Q: What does r2SCAN+rVV10 give for the band of the torsion of OH bonded to Si (one mode per cell) at the reacting site after the step O-H* + O-Hf(OH)3* → (O)2Hf(OH)2* + H2O (earlier: HfCl4 binds at O-H and loses Cl as HCl, then H2O replaces the grafted group's Cl with OH, releasing HCl (three times)) on amorphous SiO2 with 4.1 OH/nm² (cell area 1.5 nm²) (remark: such values missed their lab check in r2SCAN+rVV10; one small patch, and a learned potential made the glass; the product may have lower forms)?
A: The harmonic frequency is 841 cm-1 and the harmonic vibrational frequency upon H-to-D isotopic substitution is 615 cm-1.